Calculated properties

Pt4S3Se2Te3 (space group #156)
functional: SCAN+rVV10
remark: doubtful
density of states within about 0.4 eV of the Fermi level: 0.410 states/eV per atom

Rh2PdAuNi4Ge4 (space group #107), +1.6% (001) biaxial strain, out-of-plane dimension fixed
functional: HSEsol
density of states within about 0.4 eV of the Fermi level: 0.191 states/eV per atom
energy relative to the unstrained cell: 8.952 meV/atom
mean in-plane stress, positive in tension: 6.614 GPa

Ti2Mo2S5Te3 (space group #156), +1.5% uniaxial deformation along [1-100]
functional: optB86b-vdW
density of states within about 0.4 eV of the Fermi level: 0.471 states/eV per atom

Ag8Ge (space group #139)
functional: PBEsol
density of states within about 0.4 eV of the Fermi level: 0.274 states/eV per atom
shear modulus (Hill average): 29.92 GPa
Young's modulus (Hill average): 82.59 GPa
elastic constant C11: 164.5 GPa
elastic constant C12: 74.87 GPa
elastic constant C13: 104.1 GPa

SrAl2PtPb (space group Fmm2)
functional: r²SCAN+SOC
density of states within about 0.4 eV of the Fermi level: 0.338 states/eV per atom

Mg2CdSc6Hg3 (space group #65), with the lattice vectors of Mg2CdSc6Zn3
functional: HSE06
density of states within about 0.4 eV of the Fermi level: 0.610 states/eV per atom

LaNiPdAs2 (space group #22)
functional: optB88-vdW
density of states within about 0.4 eV of the Fermi level: 0.482 states/eV per atom

HfVZnGa (space group #22)
functional: r²SCAN
density of states within about 0.4 eV of the Fermi level: 0.646 states/eV per atom
highest zone-centre vibration of the computed cell: 248.9 cm⁻¹